## YScMn3FeGe4 (Pmm2)
DFT (r2SCAN) results
largest atomic moment: 3.48 μB
magnetisation: 0.39 T
size of the spin polarisation at Fermi level: 18 %
lead of parallel spins over the best other order: -31 meV per magnetic atom

## Nb2Ge (Pnma)
DFT (r2SCAN) results
formation energy: -0.52 eV/atom

## layered LiCoO2 (R-3m), (0001) surface, no spin
DFT (r2SCAN) results
surface energy: 1.24 J/m2

## La2Pd2O7 (Fd-3m)
derived from HSE06, and from the study of doping limits (r2SCAN, against HSE06's band edges) results
span between the two doping limits: 2.45 eV

## Bi12SnO20 (I23)
DFT (r2SCAN) results
shear modulus: 34 GPa
Young's modulus: 85 GPa

## diamond-cubic Ge (Fd-3m), Pd on Ge's site
the study of a defect (r2SCAN, against HSE06's band edges) results
defect's formation energy in mid-gap, under the growth that favours it: 1.54 eV

## RbAg3Te2 (C2/m), (111) surface
DFT (r2SCAN) results
surface energy: 0.24 J/m2

## NiPdSi2 (Pmc21), (120) surface, spin polarisation off
DFT (r2SCAN) results
surface energy: 1.54 J/m2